First-principles data

We ran r²SCAN+rVV10+SOC on neutral W on the Rh site (site 2 of 2) in ordered W0.5Mo0.5Rh in Pmm2 (32-atom cell) and found that its average DOS within approximately ±0.4 eV of the Fermi level is 0.768 states/eV per atom.

When a substitutional Pb impurity at the Al site in Y2Cu3Zn4Al in P-4m2 (1 in 4) is calculated with PBEsol, the average DOS within approximately ±0.4 eV of the Fermi level is 0.527 states/eV per atom.

When Sc5Bi4Te in I4/m is calculated with PBEsol, the average DOS within approximately ±0.4 eV of the Fermi level is 0.361 states/eV per atom.

When Zr2NiAu3Al2 in P3m1 is calculated with PBEsol, the average DOS within approximately ±0.4 eV of the Fermi level is 0.483 states/eV per atom, the shear modulus (VRH average) is 62.20 GPa, the VRH Young's modulus is 164.6 GPa, the elastic stiffness c11 is 238.0 GPa, the elastic stiffness c12 is 123.3 GPa and the elastic stiffness c13 is 100.5 GPa.

We ran HISS on neutral interstitial O in CoPdAs6 in C2/m (32-atom cell) (remark: doubtful) and found that its average DOS within approximately ±0.4 eV of the Fermi level is 0.270 states/eV per atom.

We ran r²SCAN+rVV10 on a neutral vacant Co site (next to 8 Co and 4 Ru) in Ru3Co5 in Cmm2 (32-atom cell) and found that its average DOS within approximately ±0.4 eV of the Fermi level is 1.107 states/eV per atom, its spin polarisation of the electronic states near the Fermi level is -15.42 %, its M_tot per cell is 36.2 Bohr magnetons and its highest spin moment of any atom is 1.970 Bohr magnetons.

We ran HSE06 on Ca5Zn3 in Fmmm and found that its average DOS within approximately ±0.4 eV of the Fermi level is 0.679 states/eV per atom.

When hexagonal V5Si3 is calculated with SG4, the average DOS within approximately ±0.4 eV of the Fermi level is 0.942 states/eV per atom.

When a substitutional Cd impurity at the Al site (site 2 of 2) in ordered Sc4.5Al1.5N in P-3m1 (1 in 6) is calculated with MS-B86bl, the average DOS within approximately ±0.4 eV of the Fermi level is 0.738 states/eV per atom.

When Ag5Cu in P-3m1 is calculated with PBEsol, the average DOS within approximately ±0.4 eV of the Fermi level is 0.251 states/eV per atom.

When a neutral vacant La site in LaRhSi3 in I4mm (25-atom cell) is calculated with r2SCAN, the average DOS within approximately ±0.4 eV of the Fermi level is 0.329 states/eV per atom.

When FePt6Cu in P4/mmm is calculated with PBEsol, the average DOS within approximately ±0.4 eV of the Fermi level is 0.884 states/eV per atom, the spin polarisation of the electronic states near the Fermi level is -9.96 % and the highest spin moment of any atom is 3.218 Bohr magnetons.

We ran BEEF-vdW on WPd12Sn3 in P4/mmm and found that its average DOS within approximately ±0.4 eV of the Fermi level is 0.520 states/eV per atom.

When a substitutional Hf impurity at the W site in WGe2 in I4/mmm (1 in 9) is calculated with HSE06, the average DOS within approximately ±0.4 eV of the Fermi level is 0.210 states/eV per atom.

We ran HSE06 on a neutral Si-on-Ag antisite in YAg2Si2 in I4/mmm (25-atom cell) and found that its average DOS within approximately ±0.4 eV of the Fermi level is 0.243 states/eV per atom.

When a substitutional Ag impurity at the In site in Sc2Pd4ZnIn in R-3m (1 in 4) is calculated with GAM, the average DOS within approximately ±0.4 eV of the Fermi level is 0.606 states/eV per atom.